When ordered Al0.6In0.2Ga0.2As [Pm] is calculated with PET-OMAD-S+D3(BJ) (machine-learned potential), the atomic volume is 23 Å3/atom.

When Si substituting for B in a sheet of BAs (1 in 16) is calculated with HSEsol (remark: doubtful: the step to a band edge, which was taken from another method's bands, may not hold here), the calculated largest energy gap near the Fermi level is 0.941 eV and the calculated energy separation between the highest filled and lowest empty states is 0.941 eV.

When the point defect As_Sn in Au2In3Sn [R3m] (1 of 4 replaced) is calculated with r2SCAN, the energy of substitution is 0.6 eV.

When a sheet of Sn3GeS8 [P2/m] (1 layer) is calculated with r²SCAN+D3(BJ), the harmonic average of the effective mass of holes over crystal directions is 0.432 mₑ.